r²SCAN+rVV10 predicts that initially bare Si0.5Ge0.5(100), with buckled dimers (p(2×2)), after adsorbing 3.3 H per nm² (1.23 nm² cell) (remark: from a provisional projection; one random arrangement of the alloy) has a mean ICOHP of the intact back bonds to Ge, Si before the modification (surface Si bonded to 1 H of the added atoms) of -5.57 eV and a mean ICOHP of the intact back bonds to Ge, Si after the modification (surface Si bonded to 1 H of the added atoms) of -5.29 eV.